Computed values

Q: What does HSE06 give for an O vacancy close to the interface between Al<sub>2</sub>O<sub>3</sub> and the cation-terminated (001) surface of In<sub>0.5</sub>Ga<sub>0.5</sub>As (3.3 Å into the amorphous Al2O3 from interface 2, the lower cation-terminated (001) face of In0.5Ga0.5As against Al2O3, at a site bonded to 3 Al) (remark: one site in one model; one charge is only metastable; a nearby site is lower; a lower state of another sort isn't counted; a lower structure may be missing; this method missed its lab check)?
A: The transition level above valence band of In0.5Ga0.5As (+2/+1) is 1.86 eV, the transition level below conduction band of In0.5Ga0.5As (+2/+1) is -1.34 eV, the transition level above valence band of amorphous Al2O3 (+2/+1) is 3.94 eV, the transition level below conduction band of amorphous Al2O3 (+2/+1) is 1.50 eV, the transition level above valence band of In0.5Ga0.5As (+2/0) is 1.12 eV and the transition level below conduction band of In0.5Ga0.5As (+2/0) is -0.60 eV.